Calculated properties

r²SCAN+rVV10 run on hydroxylated α-cristobalite SiO₂(101) (single silanols, 4.9 OH/nm²), band of the antisymmetric Si-O stretch of O bonded to two Si (one mode per cell) at the reacting site after the step O-H* + SiMe3(OMe) → O-SiMe2(OMe)* + CH4, 1.6 nm² cell (remark: such values missed their lab check in r2SCAN+rVV10; the product may have lower forms) finished: harm. freq. = 1189 cm⁻¹, harmonic vibrational frequency upon H-to-D isotopic substitution = 1191 cm⁻¹